GGA-PBEsol predicts that Ba2Ga6SiGe [Amm2] has a calculated band gap of 0.00 eV. OFR2 predicts that Ta₂Mo intermetallic [P4/nmm, #129] has a calculated band gap of 0.00 eV. HSE predicts that the (11-20) surface of GaAl3N3As [P3m1] (4.9 Å film) has a calculated band gap of 1.61 eV. r²SCAN gives the (110) surface of Y4N2STe2 [C2/m] (11.1 Å film) a calculated band gap of 1.87 eV.